First-principles data

ScGaS3 (P6_1, #169); DFT (r2SCAN); shear modulus 15 GPa; Young's modulus 37 GPa
LiNbCoGa (F-43m, #216), carriers: electrons; PBEsol, with HSE06's band energies; electron mobility from full matrix elements, along the best axis 15 cm²/(V s); weighted electron mobility, the mobility times the density-of-states mass to the power 3/2 180 cm²/(V s); momentum relaxation time of electrons 24 fs; size of the Seebeck coefficient with 10¹⁸ electrons per cm³, by that model 660 μV/K; acoustic phonons' share of the electrons' resistance, to the nearest 5% 20 %; electrons' density-of-states mass on HSE06's bands 5.27 mₑ